- CuAl2-type FeSn₂, AFM stacking of FM (001) layers: DFT (PBEsol) N(E) within ~0.4 eV of EF 1.137 states/eV per atom, largest atomic spin magnetic moment 0.000 μB, energy difference E − E(FM start) 178.7 meV per Fe atom [experiment: FeSn2 (tetragonal, I4/mcm): ordered moment = 1.6 μB (for Fe, neutron diffraction)]
- CMn₃ (Pnma): DFT (PBEsol) N(E) within ~0.4 eV of EF 1.127 states/eV per atom
- NiO₃Sb (P4mm): rev-vdW-DF2 N(E) within ~0.4 eV of EF 0.392 states/eV per atom
- Mo2V2S5Se3 (P3m1), +1.6% uniaxial strain along [1-100], other dimensions held: PBE+D3(BJ) N(E) within ~0.4 eV of EF 0.269 states/eV per atom, spin polarization near EF -19.73 %, largest atomic spin magnetic moment 0.792 μB, energy relative to the unstrained structure 2.533 meV/atom, uniaxial stress (tension positive) 2.915 GPa